Ga2Al2N3As (P1), Si on the As site (Si(As)) (next to 1 Al and 3 Ga), 1 in 4 by SOGGA (remark: doubtful: it includes the strain energy of another functional's geometry) => substitution energy 0.54 eV
strontium palladium zinc silicide Sr2Pd3ZnSi4 (C222), Cu on the Pd site (Cu(Pd)) (4-fold site), 1 in 9 by DFT-PBEsol => substitution energy 1.03 eV